PBEsol run on Si: the Si(001) surface with 2 Cl and 2 Ge added, structure 27b65d finished: energy from the start = -0.20 eV